According to r²SCAN+rVV10 with HSE06 band edges, the tetragonal ZrO2(101)/InN(0001)A heterointerface has a hole barrier from ZrO2 into InN of -2.57 eV and an electron barrier from InN into ZrO2 of 2.44 eV.